{"formula": "AlFeLa2O6", "sg": "I4/m", "case": "(100) surface plane, film thickness 5.4 Å", "xc": "HSE06", "remark": "not the ground state", "ionization potential [eV]": 5.99}
{"formula": "LaMg8Sb6", "sg": "R-3", "case": "(11-20) surface plane, film thickness 8.1 Å", "xc": "PBEsol", "ionization potential [eV]": 4.05}
{"formula": "Cl6CsV", "sg": "F-43m", "case": "(110) surface plane, film thickness 14.2 Å", "xc": "HISS", "ionization potential [eV]": 8.56}
{"formula": "CdTe3Zn2", "sg": "Cmc21", "case": "(100) surface plane, film thickness 19.7 Å", "xc": "GAM", "ionization potential [eV]": 5.17}